Calculations on ordered Sn0.25Si0.75 [P-4m2, no. 115] with GW (G0W0@PBE) yield a calculated Eg (direct) of 0.884 eV.